DFT results

[r2SCAN+rVV10] Fe14Y2B (P42/mnm): Y spin magnetic moment ms = 0.38 Bohr magnetons, Fe spin magnetic moment ms = 2.95 Bohr magnetons, B spin magnetic moment ms = 0.24 Bohr magnetons; vs measured: ordered moment = 2.32 μB (for Fe, average over six Fe sites, neutron diffraction)
[vdW-DF2] C15 YFe2 (Fd-3m): Y spin magnetic moment ms = 0.34 Bohr magnetons, Fe spin magnetic moment ms = 2.02 Bohr magnetons; vs measured: ordered moment = 1.77 μB (cubic, for Fe, from net magnetization and neutron Y moment)